DFT results

- platinum dialuminide [Fm-3m, No. 225], sulfur trapped by the aluminum vacancy, S coordinated by 4 Pt and 6 Al: PBEsol on rescaled r2SCAN geometries (remark: not checked against measurements; the lowest interstitial has a host atom off its site, which may take a high barrier to reach; in the undisturbed crystal it would dissolve less, bind to vacancies much more strongly and perhaps move faster) vacancy trapping energy of interstitial sulfur neglecting zero-point energy (positive when trapping is favorable) 0.81 eV, S–vacancy binding energy (relative to interstitial S, positive for attraction, with r2SCAN ZPE correction) 0.81 eV